DFT results

When Ag_i in Aurivillius-phase Ta2Bi2SrO9 (space group #36) is calculated with r2SCAN with HSE06 band edges (remark: a further charge may be stable; a lower state may be missing), the highest stable charge is 3 e and the lowest stable charge is 0.00 e.
When vanadium (V, which isn't a vacancy) on Cd's site in zinc-blende CdS (space group F-43m) is calculated with HSE06 (remark: this method missed its lab check), the highest stable charge is 1 e and the lowest stable charge is 0.00 e.